{"formula": "Ca2ZrO4 member of the Ruddlesden-Popper homologous series", "case": "zero applied stress", "xc": "GGA-PBEsol", "remark": "not checked against measurements", "energy relative to 1 perovskite CaZrO3 + 1 rock-salt CaO [meV per formula unit]": 218.6}